First-principles data

[RPBE] Al-terminated θ-CuAl2(110) / about 5 Å of melt-quenched TaN / Al-terminated θ-CuAl2(110) junction, lowest-energy of 3 small samples, layers listed bottom to top, close-packed rows parallel (remark: the same calculation in r2SCAN missed its lab check; a learned potential made the glass; the film has reacted with the leads): W_sep,rigid at the weakest cut = 2.01 J/m^2, relaxed W_sep at the weakest rigid cut = 1.92 J/m^2, rigid work of separation (between the lower CuAl2 and the TaN) = 3.04 J/m², rigid work of separation (between the TaN and the upper CuAl2) = 2.30 J/m²
[optB88-vdW//rev-vdW-DF2] the reaction CH3C(CH3)O* + O* → CH3C(CH2)O* + OH* on Mo(110) (remark: not checked against measurements): ΔrE for separately adsorbed species = 0.55 eV
[HSE06 on r²SCAN geometries] amorphous phase of In-Ga-Zn-O with 4:2:3 cation stoichiometry, O atom (bonded to 2 Ga and 2 Zn; to 1 In, 2 Ga and 1 Zn without the defect; 2.23 Å from the defect) at interstitial H (charge -1; as a hydroxyl; nearest metals Ga at 2.3 Å, Zn at 2.5 Å, Zn at 2.5 Å, Zn at 2.5 Å and Ga at 2.6 Å) (remark: such values missed their lab check; a learned potential made the glass; it may ionize in a larger cell; metals trap two of the electrons, and in HSE06 such forms are almost never as stable as charge +1): NQCC C_Q for ¹⁷O = -2.41 MHz
[DD-PBE0] interstitial O in amorphous In-Ga-O with an In/Ga atomic ratio of 2/1, at a site where it rests at charge 0 as a peroxide ion, with O bonded to Ga at 2.14 Å, In at 2.24 Å, In at 2.44 Å, and O bonded to Ga at 2.05 Å, In at 2.23 Å, In at 2.40 Å, In at 2.63 Å (remark: a learned potential made the glass; not checked against measurements, and a related check on crystals missed; one site in one model): transition level (0/-2) below Ec = 1.55 eV, transition level (0/-2) above Ev = 1.74 eV